Calculated properties

amorphous Ta21.6Ga8.2Bi1.6O68.7 by DFT (r2SCAN) (remark: a learned potential made the glass) -> zero-frequency dielectric constant 16.432